- monoclinic C₉H₅N₃ in P2₁/c: r2SCAN+rVV10 effective electron mass in the a direction 3.4 m_e, electron effective mass along b 26 m_e, electron effective mass along [001] 26 m_e
- C6H12CaN4O9S2 in P-1: r2SCAN+rVV10 effective electron mass in the a direction 2.5 m_e, electron effective mass along [001] 15 m_e